1. aqueous species LaCl(OH)(H2O)6⁺, singlet complex with a dodecahedral structure: B3LYP-D4/C-PCM with 12 explicit outer waters mean bond length from La to Cl 3.151 Å, mean bond length from La to hydroxide 2.421 Å, mean bond length from La to water 2.676 Å, number of hydrogen bonds donated to the outer waters 9, number of hydrogen bonds accepted from the outer waters 9